Calculated properties

amorphous phase of In-Ga-Zn-O with 4:1:1 cation stoichiometry, Ga atom (bonded to 4 O; 2.99 Å from the defect) at an O vacancy holding two H (charge +2; as one H on metal and a hydroxyl; the missing O was bonded to 4 In; nearest metals In at 2.1 Å, In at 2.3 Å, In at 2.5 Å, In at 2.6 Å and Ga at 3.3 Å) by r2SCAN (remark: not checked against measurements; a learned potential made the glass; without the cell's charged background, about 0.2 eV higher per unit of positive charge; with the core hole its sign may differ) -> initial-state Ga 1s binding-energy shift (relative to its element's mean in the defect-free film) -0.06 eV, initial-state Ga 1s binding-energy shift (relative to the same atom without the defect) 0.07 eV
In-Ga-O in the amorphous phase (In:Ga at. ratio 1:2), Ga atom (neighbours O at 1.89, 1.92, 1.97 and 2.13 Å; H at 1.68 Å; nearest metal Ga at 3.02 Å; 1.68 Å from the defect) at an O vacancy with one H 3.6 Å away (charge -1; as H on metal; the missing O was bonded to 1 In and 2 Ga; the metals nearest to the vacant site are In at 1.5 Å, Ga at 1.7 Å, In at 2.5 Å, Ga at 3.0 Å and Ga at 3.3 Å) by r2SCAN (remark: not checked against measurements; a learned potential made the glass; metals trap two of the electrons, and in HSE06 such forms are almost never as stable as charge +1; without the cell's charged background, about 0.2 eV higher per unit of positive charge; with the core hole its sign may differ) -> initial-state Ga 1s binding-energy shift (relative to its element's mean in the defect-free film) 0.27 eV, initial-state Ga 1s binding-energy shift (relative to the same atom without the defect) 0.23 eV
Ga-Zn-O in the amorphous phase (Ga:Zn at. ratio 1:5), Ga atom (bonded to 4 O; 2.95 Å from the defect) at interstitial H (charge -1; as H on metal; nearest metals Zn at 1.6 Å, Zn at 1.7 Å, Zn at 2.5 Å, Zn at 3.0 Å and Ga at 3.0 Å) by r2SCAN (remark: not checked against measurements; a learned potential made the glass; usually not the lowest form at this charge; includes a lasting rearrangement of the glass; without the cell's charged background, about 0.2 eV higher per unit of positive charge; with the core hole its sign may differ) -> initial-state Ga 1s binding-energy shift (relative to its element's mean in the defect-free film) -0.72 eV, initial-state Ga 1s binding-energy shift (relative to the same atom without the defect) -0.68 eV
In-Ga-O in the amorphous phase (In:Ga at. ratio 1:5), Ga atom (bonded to 5 O; 3.71 Å from the defect) at an O vacancy holding one H (charge -1; as H on metal; the missing O was bonded to 3 Ga; nearest metals Ga at 2.0 Å, Ga at 2.2 Å, Ga at 2.2 Å, Ga at 3.4 Å and In at 3.5 Å) by r2SCAN (remark: not checked against measurements; a learned potential made the glass; it may ionize in a larger cell; metals trap two of the electrons, and in HSE06 such forms are almost never as stable as charge +1; without the cell's charged background, about 0.2 eV higher per unit of positive charge; with the core hole its sign may differ) -> initial-state Ga 1s binding-energy shift (relative to its element's mean in the defect-free film) -0.43 eV, initial-state Ga 1s binding-energy shift (relative to the same atom without the defect) -0.11 eV
amorphous phase of In-Ga-Zn-O with 2:3:1 cation stoichiometry, Ga atom (bonded to 4 O; 3.08 Å from the defect) at an O vacancy holding two H (charge 0; as two H on metals; the missing O was bonded to 2 In and 2 Ga; nearest metals Ga at 2.2 Å, In at 2.3 Å, In at 2.4 Å, Ga at 2.5 Å and In at 3.4 Å) by r2SCAN (remark: not checked against measurements; a learned potential made the glass; with the core hole its sign may differ) -> initial-state Ga 1s binding-energy shift (relative to its element's mean in the defect-free film) 0.26 eV, initial-state Ga 1s binding-energy shift (relative to the same atom without the defect) 0.01 eV
amorphous Ga-Zn oxide (Ga:Zn = 5:1), Ga atom (bonded to 4 O and 1 H; to 4 O without the defect; 1.73 Å from the defect) at interstitial H (charge -1; as H on metal; nearest metals Zn at 1.7 Å, Ga at 1.7 Å, Ga at 2.6 Å, Ga at 2.6 Å and Ga at 3.3 Å) by r2SCAN (remark: not checked against measurements; a learned potential made the glass; usually not the lowest form at this charge; without the cell's charged background, about 0.2 eV higher per unit of positive charge; with the core hole its sign may differ) -> initial-state Ga 1s binding-energy shift (relative to its element's mean in the defect-free film) 0.25 eV, initial-state Ga 1s binding-energy shift (relative to the same atom without the defect) -0.12 eV
Ga-Zn-O in the amorphous phase (Ga:Zn at. ratio 2:1), Ga atom (bonded to 4 O; 3.43 Å from the defect) at interstitial H (charge -1; as H on metal; nearest metals Ga at 1.6 Å, Ga at 2.7 Å, Zn at 2.8 Å, Zn at 3.0 Å and Ga at 3.0 Å) by r2SCAN (remark: not checked against measurements; a learned potential made the glass; usually not the lowest form at this charge; includes a lasting rearrangement of the glass; without the cell's charged background, about 0.2 eV higher per unit of positive charge; with the core hole its sign may differ) -> initial-state Ga 1s binding-energy shift (relative to its element's mean in the defect-free film) -0.36 eV, initial-state Ga 1s binding-energy shift (relative to the same atom without the defect) 0.00 eV
amorphous InGaZnO4 (cooled at 270 K/ps), Ga atom (with a share of the trapped electrons; neighbours O at 1.84, 1.93 and 1.98 Å; nearest metal Zn at 2.71 Å; 1.69 Å from the defect) at an O vacancy holding one H (charge -1; as H on metal; the missing O was bonded to 1 In, 1 Ga and 2 Zn; nearest metals Ga at 1.7 Å, Zn at 1.9 Å, In at 2.1 Å, Zn at 2.2 Å and Zn at 3.4 Å) by r2SCAN (remark: not checked against measurements; a learned potential made the glass; metals trap two of the electrons, and in HSE06 such forms are almost never as stable as charge +1; without the cell's charged background, about 0.2 eV higher per unit of positive charge; with the core hole its sign may differ) -> initial-state Ga 1s binding-energy shift (relative to its element's mean in the defect-free film) 0.22 eV, initial-state Ga 1s binding-energy shift (relative to the same atom without the defect) -0.11 eV
amorphous phase of In-Ga-Zn-O with 1:1:2 cation stoichiometry, Ga atom (bonded to 4 O; 3.77 Å from the defect) at an O vacancy with one H 2.2 Å away (charge -1; as H on metal; the missing O was bonded to 2 Ga and 1 Zn; the metals nearest to the vacant site are Ga at 1.6 Å, Zn at 1.7 Å, Ga at 2.7 Å, Zn at 3.1 Å and Zn at 3.2 Å) by r2SCAN (remark: not checked against measurements; a learned potential made the glass; metals trap two of the electrons, and in HSE06 such forms are almost never as stable as charge +1; includes a lasting rearrangement of the glass; without the cell's charged background, about 0.2 eV higher per unit of positive charge; with the core hole its sign may differ) -> initial-state Ga 1s binding-energy shift (relative to its element's mean in the defect-free film) -0.14 eV, initial-state Ga 1s binding-energy shift (relative to the same atom without the defect) -0.07 eV
glassy Ga2O3, Ga atom (with a share of the trapped electrons; neighbours O at 1.81, 1.92 and 1.95 Å; nearest metal Ga at 2.45 Å; 4.79 Å from the defect) at interstitial H (charge -1; as a hydroxyl; nearest metals Ga at 2.4 Å, Ga at 2.5 Å, Ga at 2.7 Å, Ga at 2.9 Å and Ga at 3.2 Å) by r2SCAN (remark: not checked against measurements; a learned potential made the glass; metals trap two of the electrons; includes a lasting rearrangement of the glass; without the cell's charged background, about 0.2 eV higher per unit of positive charge; with the core hole its sign may differ) -> initial-state Ga 1s binding-energy shift (relative to its element's mean in the defect-free film) -0.53 eV, initial-state Ga 1s binding-energy shift (relative to the same atom without the defect) 0.06 eV
amorphous phase of In-Ga-Zn-O with 2:1:3 cation stoichiometry, Ga atom (bonded to 4 O; 3.80 Å from the defect) at an O vacancy holding one H (charge -1; as H on metal; the missing O was bonded to 1 In and 2 Zn; nearest metals Zn at 1.2 Å, In at 1.8 Å, Zn at 2.0 Å, Zn at 3.2 Å and Zn at 3.3 Å) by r2SCAN (remark: not checked against measurements; a learned potential made the glass; it may ionize in a larger cell; metals trap two of the electrons, and in HSE06 such forms are almost never as stable as charge +1; without the cell's charged background, about 0.2 eV higher per unit of positive charge; with the core hole its sign may differ) -> initial-state Ga 1s binding-energy shift (relative to its element's mean in the defect-free film) 0.11 eV, initial-state Ga 1s binding-energy shift (relative to the same atom without the defect) 0.11 eV
Ga-Zn-O in the amorphous phase (Ga:Zn at. ratio 1:1), Ga atom (neighbours O at 1.82, 1.85 and 1.94 Å; H at 1.63 Å; nearest metal Ga at 2.92 Å; 1.63 Å from the defect) at an O vacancy holding two H (charge 0; as two H on metals; the missing O was bonded to 2 Ga and 1 Zn; nearest metals Ga at 1.8 Å, Zn at 2.0 Å, Zn at 3.0 Å, Zn at 3.1 Å and Ga at 3.2 Å) by r2SCAN (remark: not checked against measurements; a learned potential made the glass; includes a lasting rearrangement of the glass; with the core hole its sign may differ) -> initial-state Ga 1s binding-energy shift (relative to its element's mean in the defect-free film) 0.28 eV, initial-state Ga 1s binding-energy shift (relative to the same atom without the defect) 0.13 eV
amorphous phase of In-Ga-Zn-O with 2:1:2 cation stoichiometry, Ga atom (with a share of the trapped electrons; neighbours O at 1.92, 1.93 and 1.94 Å; nearest metal Zn at 2.45 Å; 1.74 Å from the defect) at an O vacancy (charge 0; the missing O was bonded to 1 In, 1 Ga and 1 Zn; nearest metals Ga at 1.7 Å, Zn at 1.8 Å, Zn at 2.6 Å, In at 2.9 Å and Ga at 3.7 Å) by r2SCAN (remark: not checked against measurements; a learned potential made the glass; with the core hole its sign may differ) -> initial-state Ga 1s binding-energy shift (relative to its element's mean in the defect-free film) -0.17 eV, initial-state Ga 1s binding-energy shift (relative to the same atom without the defect) -0.28 eV
In-Ga-O in the amorphous phase (In:Ga at. ratio 2:1), Ga atom (bonded to 5 O; 2.82 Å from the defect) at an O vacancy holding one H (charge +1; as H on metal; the missing O was bonded to 1 In and 2 Ga; nearest metals In at 1.6 Å, Ga at 1.9 Å, Ga at 3.2 Å, In at 3.2 Å and Ga at 3.3 Å) by r2SCAN (remark: not checked against measurements; a learned potential made the glass; includes a lasting rearrangement of the glass; without the cell's charged background, about 0.2 eV higher per unit of positive charge; with the core hole its sign may differ) -> initial-state Ga 1s binding-energy shift (relative to its element's mean in the defect-free film) -0.10 eV, initial-state Ga 1s binding-energy shift (relative to the same atom without the defect) -0.26 eV
amorphous In-Ga oxide (In:Ga = 1:1), Ga atom (bonded to 4 O; to 5 O without the defect; 2.42 Å from the defect) at an O vacancy holding two H (charge 0; as two H on metals; the missing O was bonded to 3 Ga; nearest metals Ga at 1.6 Å, Ga at 2.1 Å, Ga at 2.4 Å, In at 3.3 Å and Ga at 3.4 Å) by r2SCAN (remark: not checked against measurements; a learned potential made the glass; includes a lasting rearrangement of the glass; with the core hole its sign may differ) -> initial-state Ga 1s binding-energy shift (relative to its element's mean in the defect-free film) 0.20 eV, initial-state Ga 1s binding-energy shift (relative to the same atom without the defect) 0.22 eV
amorphous phase of In-Ga-Zn-O with 1:2:1 cation stoichiometry, Ga atom (bonded to 4 O; 3.96 Å from the defect) at an O vacancy (charge +2; the missing O was bonded to 2 Ga and 1 Zn; nearest metals Ga at 1.9 Å, Zn at 2.3 Å, Ga at 2.6 Å, Zn at 3.2 Å and Zn at 3.2 Å) by r2SCAN (remark: not checked against measurements; a learned potential made the glass; without the cell's charged background, about 0.2 eV higher per unit of positive charge; with the core hole its sign may differ) -> initial-state Ga 1s binding-energy shift (relative to its element's mean in the defect-free film) 0.43 eV, initial-state Ga 1s binding-energy shift (relative to the same atom without the defect) 0.27 eV
amorphous phase of In-Ga-Zn-O with 2:1:1 cation stoichiometry, Ga atom (with a share of the trapped electrons; neighbours O at 1.96, 2.00, 2.03 and 2.22 Å; nearest metal Ga at 2.48 Å; 1.63 Å from the defect) at an O vacancy holding one H (charge -1; as H on metal; the missing O was bonded to 1 In, 2 Ga and 1 Zn; nearest metals Ga at 1.6 Å, Ga at 1.6 Å, Zn at 2.1 Å, In at 2.1 Å and In at 3.7 Å) by r2SCAN (remark: not checked against measurements; a learned potential made the glass; it may ionize in a larger cell; metals trap two of the electrons, and in HSE06 such forms are almost never as stable as charge +1; without the cell's charged background, about 0.2 eV higher per unit of positive charge; with the core hole its sign may differ) -> initial-state Ga 1s binding-energy shift (relative to its element's mean in the defect-free film) 0.38 eV, initial-state Ga 1s binding-energy shift (relative to the same atom without the defect) 0.07 eV
amorphous phase of In-Ga-Zn-O with 1:4:1 cation stoichiometry, Ga atom (bonded to 5 O; 3.92 Å from the defect) at an O vacancy (charge 0; the missing O was bonded to 1 In, 2 Ga and 1 Zn; nearest metals Ga at 1.5 Å, Zn at 1.7 Å, Ga at 2.3 Å, In at 2.3 Å and Ga at 3.5 Å) by r2SCAN (remark: not checked against measurements; a learned potential made the glass; with the core hole its sign may differ) -> initial-state Ga 1s binding-energy shift (relative to its element's mean in the defect-free film) -0.16 eV, initial-state Ga 1s binding-energy shift (relative to the same atom without the defect) -0.08 eV
amorphous phase of In-Ga-Zn-O with 3:2:1 cation stoichiometry, Ga atom (neighbours O at 1.80, 1.83, 1.84 and 1.99 Å; nearest metal In at 2.89 Å; 2.34 Å from the defect) at an O vacancy (charge +2; the missing O was bonded to 2 In and 1 Ga; nearest metals Ga at 2.3 Å, In at 2.5 Å, In at 2.6 Å, Zn at 2.9 Å and In at 3.1 Å) by r2SCAN (remark: not checked against measurements; a learned potential made the glass; without the cell's charged background, about 0.2 eV higher per unit of positive charge; with the core hole its sign may differ) -> initial-state Ga 1s binding-energy shift (relative to its element's mean in the defect-free film) 0.09 eV, initial-state Ga 1s binding-energy shift (relative to the same atom without the defect) 0.55 eV
Ga-Zn-O in the amorphous phase (Ga:Zn at. ratio 1:2), Ga atom (neighbours O at 1.85, 1.86 and 1.93 Å; H at 1.57 Å; nearest metal Zn at 3.02 Å; 1.57 Å from the defect) at an O vacancy holding two H (charge 0; as two H on metals; the missing O was bonded to 1 Ga and 3 Zn; nearest metals Ga at 1.7 Å, Zn at 2.2 Å, Zn at 2.4 Å, Zn at 2.5 Å and Zn at 3.3 Å) by r2SCAN (remark: not checked against measurements; a learned potential made the glass; includes a lasting rearrangement of the glass; with the core hole its sign may differ) -> initial-state Ga 1s binding-energy shift (relative to its element's mean in the defect-free film) 0.25 eV, initial-state Ga 1s binding-energy shift (relative to the same atom without the defect) 0.30 eV